Within r²SCAN, trigonal Nd₂TeS₂ (P3̄m1) is found to have a bulk modulus of 61 GPa.
hexagonal Ga₃Y (P6₃/mmc) was studied in r²SCAN, where its bulk modulus equals 78 GPa.